Computed values

[RPBE] Na2CuO2 [Immm]: density of states within about 0.2 eV of the Fermi level = 0.630 states/eV per atom, largest spin moment on one atom = 0.000 μB